{"compound": "Ba3Si4P6", "space_group": "P21/m", "system": "(10-1) surface, ending in half a plane of Ba over Si, from the bulk band edges", "method": "HSE06 hybrid DFT", "electron affinity [eV]": 1.9}
{"compound": "SrSn₂Se₃", "space_group": "Immm, no. 71", "system": "(101) face, terminated by a half layer of SrSe over SnSe, from the bulk band edges", "method": "HSE06 hybrid DFT", "electron affinity [eV]": 2.8}
{"compound": "Zn₃BeSe₄", "space_group": "I-42m, no. 121", "system": "(110) face, terminated by Se over 2 Zn, from the bulk band edges", "method": "HSE06 hybrid DFT", "electron affinity [eV]": 3.3}
{"compound": "CdGa₄As₄S", "space_group": "R3m, no. 160", "system": "(01-120) face, terminated by CdGa₄As₄ over S, from the bulk band edges", "method": "r2SCAN meta-GGA", "electron affinity [eV]": 4.3}
{"compound": "ZnGeAsP", "space_group": "Cc, no. 9", "system": "(010) face, terminated by ZnGeAsP over ZnGeAsP, from the bulk band edges", "method": "r2SCAN meta-GGA", "electron affinity [eV]": 4.0}
{"compound": "4H-aluminum nitride", "system": "(11-20) face, terminated by AlN over AlN, from the bulk band edges", "method": "HSE06 hybrid DFT", "electron affinity [eV]": 1.5, "experimental value": "AlN (phase not stated): electron affinity 1.9 eV (clean surface, approximate)"}
{"compound": "La₃BiO₇", "space_group": "Cmcm, no. 63", "system": "(001) face, terminated by La₂O₃ over 2 O, from the bulk band edges", "method": "HSE06 hybrid DFT", "electron affinity [eV]": 2.1}
{"compound": "CrThS₃", "space_group": "Pnma, no. 62", "system": "(001) face, terminated by S over 2 Cr, from the bulk band edges", "method": "r2SCAN meta-GGA", "electron affinity [eV]": 3.5}